First-principles data

Al3Sc (space group Pm-3m), randomly placed Ag atoms on Al sites, 5.8 per 100 lattice sites, or 8% of the Al sites | PBEsol | typical Ag–Ag nearest-neighbor distance 3.31 angstrom | typical shortest Ag–Sc distance for each Ag atom 2.93 angstrom | typical shortest Ag–Al distance for each Ag atom 2.83 angstrom | typical Sc–Sc nearest-neighbor distance 4.02 angstrom | typical shortest Sc–Al distance for each Sc atom 2.84 angstrom | typical Al–Al nearest-neighbor distance 2.86 angstrom